- MgGe0.75Si0.25N2 [Pna21], randomly substituted solid solution: HSE06 hybrid DFT calculated E_g 4.5 eV
- Na2Te2O5 [C2/c], O_i center: r2SCAN with HSE06 band edges (remark: further charges may be stable) transition level ε(−1/−2) measured from the VBM 2.73 eV, transition level ε(−1/−2) measured down from the CBM 1.36 eV
- Nb3SeBr7 [P3m1]: r2SCAN+rVV10 exfoliation energy 17.0 meV/Å^2, exfoliation energy 68 meV atom⁻¹, electrostatic potential step across the monolayer 0.75 eV, out-of-plane distance between a layer's outermost nuclei 3.59 Å, monolayer strain on release from the crystal 0.0 %
- PdGeF6 [R-3], (0001) surface, terminated by a half layer of Pd over 3 F, from the bulk band edges: HSE06 hybrid DFT IP 10.0 eV